Calculated properties

| compound | space group | case | method | result |
|---|---|---|---|---|
| rhombohedral Cr1 Rb1 S2 | R3m, No. 160 | (10-10) plane strained biaxially by +2% | DFT (r2SCAN) | volume per atom 22.3 Å³/atom |
| rhombohedral Al4 Cu1 Pt1 | R-3m, No. 166 | - | DFT-PBEsol | electronic density of states near the Fermi level (within about 0.2 eV) 0.345 states/eV per atom; direction-averaged Drude plasma frequency 7.335 eV; intraband plasma frequency ω_p (E ∥ ab) 7.528 eV; Drude ħω_p (c-axis component) 6.935 eV; ρ_0λ averaged over transport directions 9.234 10⁻¹⁶ Ω m²; in-plane ρλ product 8.759 10⁻¹⁶ Ω m² |